Simulation summary

Compound	Case	Theory	Remark	Result
O vacancy in an W(110)/monoclinic HfO₂(010)/W(110) stack	1.7 Å from the electrode's outer plane at interface 1, at a site bonded to 1 Hf + 2 W, 9.4×10¹³ per cm²	hybrid DFT (HSE06)	one site in one model; not checked against measurements	E_form (EF = electrode Fermi level, μ referenced to molecular O₂) 4.28 eV; reaction energy for O scavenging from this site by the electrode, interstitial incorporation in its interior (negative = exothermic) 4.94 eV; reaction energy for moving this site's oxygen atom to the nearer interface (negative = exothermic) -0.51 eV
substitutional Al on the Hf site in the TiN(001)/m-HfO₂(010)/TiN(001) MIM stack, O-rich by 3.7 per nm²	5.9 Å from the electrode's outer plane at interface 1, in the monoclinic HfO2, at a site bonded to 7 O, 9.4×10¹³ per cm²	hybrid DFT (HSE06)	one site in one model; a hybrid's energy for a metal is a doubtful reference; not checked against measurements	E_form at the electrode's EF, chemical potentials from fcc Al and hcp Hf 2.03 eV